DFT results

| Compound | Symmetry | Functional | Directional harmonic mean hole mass ⟨1/mh*⟩⁻¹ [m_e] |
|---|---|---|---|
| SnS2 (tin sulfide) | Fdd2 | PBEsol | 0.549 |